Computed values

Compound, Space group, Case, Theory, Theoretical band-gap energy [eV], experiment
Pb2SnTiO6, "I4mm, No. 107", -, HSE03, 3.4, -
Cd4SSe2Te, "P3m1, No. 156", (0001) plane strained biaxially by -2%, HSE06, 0.5, -
KAu3S2, "C2/m, No. 12", (001) plane strained biaxially by -2.25%, HSE06@PBE, 1.9, -
15R-carborundum, -, (0001) plane strained biaxially by +0.75%, mBJ, 2.9, "unstrained SiC (15R, R3m): band gap 2.99 eV"